{"formula": "4H-SiC", "sg": "P63mc", "case": "Hf on C's site, 4H polytype, hexagonal (h) C site, charge +2, Hf relaxed off the site, like an interstitial beside a vacancy", "xc": "HSE06 (partly with r²SCAN force constants) + T-matrix", "remark": "not checked against measurements; the defect's scattering is probably a little low; a weak resonance can come from the cell's size; from a small supercell, whose images affect the defect strongly", "ν_res for phonon scattering [THz]": 3.3}
{"formula": "w-AlN", "case": "Co atom occupying an Al lattice site, q = -1, spin state 2S = 3", "xc": "PBEsol (partly with r²SCAN force constants) + T-matrix", "remark": "not checked against measurements; the defect's scattering is probably a little low; a weak resonance can come from the cell's size; leaves out scattering by the defect's spin or reorientation", "ν_res for phonon scattering [THz]": 4.6}
{"formula": "zinc-blende GaSb", "sg": "F-43m", "case": "B on Ga's site, neutral", "xc": "r²SCAN + T-matrix", "remark": "not checked against measurements", "ν_res for phonon scattering [THz]": 2.8}
{"formula": "ZnInGaO4", "sg": "R3m", "case": "As on Zn's site, ordered model, charge +1", "xc": "PBEsol (partly with r²SCAN force constants) + T-matrix", "remark": "not checked against measurements; the defect's scattering is probably a little low; a weak resonance can come from the cell's size; the real, disordered material conducts heat much less well; rough, as it relaxed to another structure than r2SCAN's; that move may be an artifact of one k-point", "ν_res for phonon scattering [THz]": 1.5}
{"formula": "C", "sg": "Fd-3m", "case": "Ni on C's site, charge -1, 3 unpaired electrons", "xc": "PBEsol (partly with r²SCAN force constants) + T-matrix", "remark": "not checked against measurements; leaves out scattering by the defect's spin or reorientation; from a small supercell, whose images affect the defect strongly", "ν_res for phonon scattering [THz]": 7.7}
{"formula": "zinc-blende GaAs", "sg": "F-43m, no. 216", "case": "N atom occupying an As lattice site, charge-neutral", "xc": "r²SCAN + T-matrix", "remark": "not checked against measurements", "ν_res for phonon scattering [THz]": 3.6}
{"formula": "beta-Si3N4", "sg": "P63/m, no. 176", "case": "Ca atom occupying a Si lattice site, charge state -2", "xc": "PBEsol (partly with r²SCAN force constants) + T-matrix", "remark": "not checked against measurements; the defect's scattering is probably a little low; a weak resonance can come from the cell's size; this method makes the pure crystal's conductivity far too high", "ν_res for phonon scattering [THz]": 2.6}
{"formula": "diamond cubic Si", "case": "substitutional Ir dopant, charge state +1", "xc": "PBEsol (partly with r²SCAN force constants) + T-matrix", "remark": "not checked against measurements; from a small supercell, whose images affect the defect strongly", "ν_res for phonon scattering [THz]": 2.0}